{"formula": "Sr8Ta15AsO48(1-11) surface", "sg": "P1", "xc": "r2SCAN meta-GGA", "surface energy [J m-2]": 1.18}
{"formula": "W3MoS8", "sg": "P-6m2", "xc": "r2SCAN+D4", "net magnetization [μB per atom]": 0.00}
{"formula": "BaAgScTe3", "sg": "Cmcm", "xc": "r2SCAN meta-GGA", "atomic volume [Å³/atom]": 31.0}
{"formula": "Li3CuO3", "sg": "P42/mnm", "xc": "r2SCAN+rVV10", "modulus of rigidity (G) [GPa]": 37, "elastic modulus [GPa]": 98}
{"formula": "Mn11Pb8(100) surface", "sg": "Pnma", "xc": "RPBE", "H adsorption energy (RPBE) [eV]": -0.55}
{"formula": "La3InTe6", "sg": "Pnnm", "xc": "HSE06 hybrid DFT", "calculated minimum direct energy gap [eV]": 0.84, "calculated band gap including spin-orbit coupling [eV]": 0.59}
{"formula": "PbTi(BO3)2(0001) surface", "sg": "R-3", "xc": "r2SCAN meta-GGA", "surface energy [J m-2]": 0.40}
{"formula": "CaAl2O4", "sg": "P21/m", "xc": "HSE06 hybrid DFT", "calculated band gap [eV]": 6.89}
{"formula": "NaGe2N3", "sg": "Cmc21", "xc": "the study of doping limits (r2SCAN+rVV10, against HSE06's band edges)", "CBM energy minus n-type Fermi-level pinning energy [eV]": -0.28, "lowest Fermi level attainable by p-type doping, referenced to the VBM [eV]": 0.93, "higher of the two doping limits, each measured into the gap from its band edge [eV]": 0.93}
{"formula": "InSiTe3", "sg": "P-31m", "xc": "r2SCAN+rVV10", "sliding energy barrier [meV Å⁻²]": 1.91, "sliding energy barrier (higher value if there are two interlayer gaps) [meV Å⁻²]": 1.91}
{"formula": "Ta18HgGe11", "sg": "C2", "xc": "r2SCAN meta-GGA", "B0 [GPa]": 203}
{"formula": "AgPd2Se3", "sg": "P-3m1", "xc": "r2SCAN meta-GGA", "D_calc [g/cm³]": 7.52, "ΔE vs. competing phases [meV/atom]": 2, "cohesive energy per atom [eV atom⁻¹]": 3.43}
{"formula": "inverse trirutile Cr2WO6", "sg": "P42/mnm", "case": "(110) surface", "xc": "r2SCAN meta-GGA", "remark": "with the H2O split", "adsorption energy of H2O at a cation site [eV]": -2.44}
{"formula": "PtTi3N2(10-11) surface", "sg": "P63/mmc", "xc": "r2SCAN meta-GGA", "surface energy [J m-2]": 1.92}
{"formula": "NiSn", "sg": "P63/mmc", "case": "(10-10) surface", "xc": "RPBE", "H adsorption energy (RPBE) [eV]": -0.36, "RPBE adsorption energy of OH [eV]": 0.12, "RPBE adsorption energy difference ΔE_H − ΔE_OH [eV]": -0.48}
{"formula": "InTe2(021) surface", "sg": "Cmcm", "xc": "r2SCAN+rVV10", "surface energy [J m-2]": 0.30}
{"formula": "MgMoO4", "sg": "P-1", "case": "NM calculation", "xc": "r2SCAN meta-GGA", "modulus of rigidity (G) [GPa]": 43.1, "elastic modulus [GPa]": 117}
{"formula": "Tl3TaS4", "sg": "I-43m", "xc": "r2SCAN+rVV10", "B0 [GPa]": 28}
{"formula": "rhombohedral KNbO3", "xc": "DD-r2SCANH with spin-orbit coupling", "calculated band gap [eV]": 4.32}
{"formula": "Ba3Ir2O9(11-20) surface", "sg": "R-3m", "case": "slab: large", "xc": "RPBE", "RPBE adsorption energy of CH3 [eV]": 0.07}
{"formula": "Nb3Te", "sg": "Pm-3n", "case": "interstitial Cl", "xc": "r2SCAN meta-GGA", "binding energy for single-Cl insertion [eV]": -3.56, "change in cell volume induced by one extra chlorine atom [Å^3]": 31.9, "net cell magnetic moment change ΔM for one added Cl atom [μ_B]": 0.00}
{"formula": "Cu4TeS3", "sg": "Pmn21", "xc": "r2SCAN+rVV10", "B0 [GPa]": 84}
{"formula": "CaBi2O4", "sg": "C2/c", "xc": "derived from HSE06, and from the study of self-trapping (r2SCAN, with the carrier's self-interaction removed), with any spin-orbit correction", "calculated separation of the self-trapped hole level from the CBM (any SOC correction included in the gap) [eV]": 2.13}
{"formula": "RbK2TbV2O8", "sg": "P-3m1", "xc": "HSE06 hybrid DFT", "remark": "4f levels left out", "calculated band gap [eV]": 4.98}